r2SCAN+rVV10 run on amorphous Zn2SiO4, reaction Si-O + CH3OH → Si-OCH3 + H-O of one molecule with one Si-O bond, at one 1.65 Å bond picked as typical, with the attacked Si bonded to 4 O, and the leaving O to 1 Si and 2 Zn at angles of 90° and 161° to the bond (remark: this method missed its lab check on reaction energies; a learned potential made the glass; other bonds change too; the search is unsure in glasses with a metal; the attacked bond doesn't fully break; includes a lasting rearrangement of the glass) finished: reaction free energy ΔG (T = 25 °C, p = 1 bar for each gas) = 2.54 eV, reaction free energy ΔG (T = 400 °C, p = 1 bar for each gas) = 3.33 eV, reaction free energy ΔG (T = 900 °C, p = 1 bar for each gas) = 4.36 eV
r2SCAN+rVV10 run on vitreous MgSiO3, reaction Mg-O + HCl → Mg-Cl + H-O of one molecule with one Mg-O bond, at one 2.1 Å bond picked as typical, with the attacked Mg bonded to 5 O, and the leaving O to 1 Si and 3 Mg at angles of 89°, 94° and 141° to the bond (remark: this method missed its lab check on reaction energies; a learned potential made the glass; other bonds change too; the search is unsure in glasses with a metal; the molecule falls apart with no barrier; includes a settling of the glass itself) finished: reaction free energy ΔG (T = 25 °C, p = 1 bar for each gas) = 0.52 eV, reaction free energy ΔG (T = 400 °C, p = 1 bar for each gas) = 1.14 eV, reaction free energy ΔG (T = 900 °C, p = 1 bar for each gas) = 1.96 eV
r2SCAN+rVV10 run on borophosphosilicate glass with three B and two P to 14 Si (modelled as Si28B6P4O75), reaction B-O + CH3OH → B-OCH3 + H-O of one molecule with one B-O bond, at one 1.36 Å bond picked as typical, with the attacked B bonded to 3 O, and the leaving O to 1 B and 1 Si at an angle of 124° to the bond (remark: this method missed its lab check on reaction energies; the glass is a bond-switching model) finished: reaction free energy ΔG (T = 25 °C, p = 1 bar for each gas) = 0.54 eV, reaction free energy ΔG (T = 400 °C, p = 1 bar for each gas) = 1.23 eV, reaction free energy ΔG (T = 900 °C, p = 1 bar for each gas) = 2.08 eV
r2SCAN+rVV10 run on vitreous WO3, reaction W-O + HCl → W-Cl + H-O of one molecule with one W-O bond, at one 1.76 Å bond picked for a low product, with the attacked W bonded to 5 O, and the leaving O to 2 W at an angle of 126° to the bond (remark: this method missed its lab check on reaction energies; a learned potential made the glass; its cells are open ones, with large voids; the search is unsure in glasses with a metal; the molecule splits at another bond first) finished: reaction free energy ΔG (T = 25 °C, p = 1 bar for each gas) = -0.67 eV, reaction free energy ΔG (T = 400 °C, p = 1 bar for each gas) = -0.08 eV, reaction free energy ΔG (T = 900 °C, p = 1 bar for each gas) = 0.67 eV
r2SCAN+rVV10 run on amorphous LaAlO3, reaction Al-O + H2O → Al-OH + H-O of one molecule with one Al-O bond, at one 1.75 Å bond picked as typical, with the attacked Al bonded to 4 O, and the leaving O to 2 Al and 2 La at angles of 85°, 121° and 126° to the bond (remark: this method missed its lab check on reaction energies; a learned potential made the glass; other bonds change too; the search is unsure in glasses with a metal) finished: reaction free energy ΔG (T = 25 °C, p = 1 bar for each gas) = 0.75 eV, reaction free energy ΔG (T = 400 °C, p = 1 bar for each gas) = 1.41 eV, reaction free energy ΔG (T = 900 °C, p = 1 bar for each gas) = 2.25 eV
r2SCAN+rVV10 run on vitreous SnO2, reaction Sn-O + HCl → Sn-Cl + H-O of one molecule with one Sn-O bond, at one 2.22 Å bond picked as typical, with the attacked Sn bonded to 7 O, and the leaving O to 3 Sn at angles of 113° and 139° to the bond (remark: this method missed its lab check on reaction energies; a learned potential made the glass; other bonds change too; the search is unsure in glasses with a metal; the molecule falls apart with no barrier; the attacked bond doesn't fully break) finished: reaction free energy ΔG (T = 25 °C, p = 1 bar for each gas) = 2.74 eV, reaction free energy ΔG (T = 400 °C, p = 1 bar for each gas) = 3.37 eV, reaction free energy ΔG (T = 900 °C, p = 1 bar for each gas) = 4.18 eV
r2SCAN+rVV10 run on vitreous GeS2, reaction Ge-S + H2 → Ge-H + H-S of one molecule with one Ge-S bond, at one 2.26 Å bond picked as typical, with the attacked Ge bonded to 4 S, and the leaving S to 2 Ge at an angle of 83° to the bond (remark: this method missed its lab check on reaction energies; a learned potential made the glass) finished: reaction free energy ΔG (T = 25 °C, p = 1 bar for each gas) = 0.87 eV, reaction free energy ΔG (T = 400 °C, p = 1 bar for each gas) = 1.31 eV, reaction free energy ΔG (T = 900 °C, p = 1 bar for each gas) = 1.89 eV
r2SCAN+rVV10 run on densified form of amorphous SiO2, reaction Si-O + H2 → Si-H + H-O of one molecule with one Si-O bond, at one 1.61 Å bond picked as typical, with the attacked Si bonded to 4 O, and the leaving O to 2 Si at an angle of 142° to the bond (remark: this method missed its lab check on reaction energies; the glass is a bond-switching model) finished: reaction free energy ΔG (T = 25 °C, p = 1 bar for each gas) = 2.30 eV, reaction free energy ΔG (T = 400 °C, p = 1 bar for each gas) = 2.78 eV, reaction free energy ΔG (T = 900 °C, p = 1 bar for each gas) = 3.42 eV
r2SCAN+rVV10 run on vitreous GeSe, reaction Ge-Se + HCl → Ge-Cl + H-Se of one molecule with one Ge-Se bond, at one 2.4 Å bond picked as typical, with the attacked Ge bonded to 2 Se and 2 Ge, and the leaving Se to 2 Ge at an angle of 96° to the bond (remark: this method missed its lab check on reaction energies; a learned potential made the glass; the attacked bond doesn't fully break) finished: reaction free energy ΔG (T = 25 °C, p = 1 bar for each gas) = 1.54 eV, reaction free energy ΔG (T = 400 °C, p = 1 bar for each gas) = 2.08 eV, reaction free energy ΔG (T = 900 °C, p = 1 bar for each gas) = 2.76 eV
r2SCAN+rVV10 run on vitreous HfSiO4, reaction Si-O + NH3 → Si-NH2 + H-O of one molecule with one Si-O bond, at one 1.62 Å bond picked as typical, with the attacked Si bonded to 4 O, and the leaving O to 2 Si at an angle of 138° to the bond (remark: this method missed its lab check on reaction energies; a learned potential made the glass; other bonds change too; the search is unsure in glasses with a metal) finished: reaction free energy ΔG (T = 25 °C, p = 1 bar for each gas) = 1.23 eV, reaction free energy ΔG (T = 400 °C, p = 1 bar for each gas) = 1.87 eV, reaction free energy ΔG (T = 900 °C, p = 1 bar for each gas) = 2.69 eV